Calculated properties

Formula & Space group & Case & Theory & Remark & Result \\
\hline
CaLiN₂ & P6₃/mmc, #194 & - & PBE & - & density 2.69 g/cm³; energy above competing phases 43 meV/atom; cohesive energy 3.97 eV/atom; states at Fermi level 0.29 per eV per atom \\
BiLi₂O₃ & C2, #5 & - & r2SCAN & - & electronic permittivity by r2SCAN 5.92 \\
Cs2AgAuF8 & Fmmm & - & r2SCAN & - & net moment 0.00 μB/atom \\
Hf6NiSb2 & P-62m & - & r2SCAN & - & volume 20.5 Å³/atom \\
K₆Mn₉O₂₄Te₄ & P-1, #2 & - & r2SCAN+U & the magnetic order is undecided & net moment 0.12 μB/atom \\
Na2MgZnP2 & P-4m2 & pair: Mg Zn & a learned potential, in random cells that it relaxed and DFT didn't & - & ordering energy by a learned potential, in cells that it relaxed and DFT didn't 9 meV per atom \\
spinel Y2CdS4 & Fd-3m & - & r2SCAN+D4 & - & net moment 0.00 μB/atom \\
Ni₉WZr₂ & P-4m2, #115 & - & r2SCAN & - & bulk modulus 210 GPa \\